When a two-dimensional crystal of indium monoselenide is calculated with RPBE, the electron affinity is 4.54 eV.

We ran PET-OMAD-S (machine-learned potential) on barium pernitride in I4/mmm (remark: without LO-TO splitting) and found that its highest zone-center phonon is 1581 cm⁻¹.

When TiTaWSi6 in P2 (-1.5% uniaxial strain along [001]) is calculated with SCAN, the density of states within about 0.2 eV of the Fermi level is 0.317 states/eV per atom.

We ran PBEsol on Ca4NSbBr2 in I-4m2 (at 2 GPa) (remark: doubtful) and found that its hole mass (harmonic mean over directions) is 0.841 m_e.

We ran PBE on LuV2Fe10 in Immm and found that its formation energy is -0.09 eV per atom.

We ran HSEsol on Sc2InN3 in P4/mmm (remark: doubtful: the step to a band edge, which was taken from another method's bands, may not hold here) and found that its theoretical band gap is 1.18 eV.

When a sheet of SnO is calculated with HSE06, the theoretical band gap is 2.94 eV.

We ran vdW-DF-cx on RbW2O6 in Fm-3m and found that its density of states within about 0.2 eV of the Fermi level is 0.147 states/eV per atom.

When LaYFe2O6 in P4/mmm is calculated with HSE06, the magnetic moment is 1.00 μB per atom.

We ran HSE03 on Sc4InBN6 in P3m1 and found that its theoretical smallest direct gap is 1.548 eV.

We ran PET-OMat-S+D3(BJ) (machine-learned potential) on LiCaSb in P4/nmm (remark: without LO-TO splitting) and found that its highest zone-center phonon is 396 cm⁻¹.

We ran r²SCAN on Na2ZnO2 in Ibam and found that its electron effective mass is 0.32 electron masses.